Simulation summary

With r2SCAN+rVV10, we obtain for Pt(111) on CaF2(111) (fluorite structure) (remark: this method failed a lab check: a work of adhesion's change between two substrates) an ideal work of separation (W_sep) of 0.51 J/m², a min(W_sep, 2γ_metal) of 0.51 J/m² and an equilibrium contact angle of 139 degrees.
Calculations on the RuSi(110)–Cr(110) interface with r2SCAN+rVV10 yield an ideal work of separation (W_sep) of 4.53 J/m², a min(W_sep, 2γ_metal) of 4.53 J/m², an equilibrium contact angle of 64 degrees and a metal–substrate distance of 2.10 Å.
With r2SCAN meta-GGA, we obtain for the Sr/4H-SiC(0001̄) interface an interface energy per unit area of 1.31 J/m².
Calculations on the β-(AlₓGa₁₋ₓ)₂O₃ (x = 0.625)/β-(AlₓGa₁₋ₓ)₂O₃ (x = 0.75) heterojunction (substrate: β-Al₁.₅Ga₀.₅O₃(2̄01)) with a dielectric-dependent hybrid+SOC (remark: this method failed a lab check: barrier for holes) yield a valence-band edge of β-Al₁.₂₅Ga₀.₇₅O₃ above that of β-Al₁.₅Ga₀.₅O₃ of 0.104 eV.
With r2SCAN meta-GGA, we obtain for Sb in place of Si at the interface of NiSi(212) on Si(001) (0.56×10¹⁴ per cm²) (remark: an idealized interface; this method failed its lab check) a ΔφBn, doped minus clean interface of -0.06 eV.
With r2SCAN+rVV10, we obtain for the corundum-structured Ga₂O₃(112̄0)–Pt(001) interface (remark: this method failed a lab check: a work of adhesion's change between two substrates) an ideal work of separation (W_sep) of 1.42 J/m², a min(W_sep, 2γ_metal) of 1.42 J/m² and an equilibrium contact angle of 116 degrees.
With r2SCAN+rVV10 with HSE06 band edges, we obtain for an YOF(0001) [R3̄m]/Si₂N₂O(010) [Cmc2₁] junction a valence-band edge of YOF above that of Si₂N₂O of -1.60 eV and a conduction-band edge of YOF above that of Si₂N₂O of -1.59 eV.
Calculations on TiSe₂(0001) [P3̄m1]/NdAlO₃(0001) [R3̄c] with r2SCAN+rVV10 (remark: this method failed a lab check: work of separation) yield a separation work of 0.35 J/m².